First-principles data

Bi4Pb2ZnHg in I-4, #82 by PBEsol+D3(BJ) (remark: doubtful: it includes the strain energy of another functional's geometry) -> enthalpy of formation 0.32 eV/atom
NiCuV6 in Pm-3, #200 by PET-OMat-S (machine-learned potential) -> Voigt–Reuss–Hill shear modulus 80.38 GPa, modulus of elasticity (Hill average) 208.8 GPa, elastic modulus C11 331.9 GPa, elastic modulus C12 93.89 GPa, elastic modulus C44 61.50 GPa, νH 0.299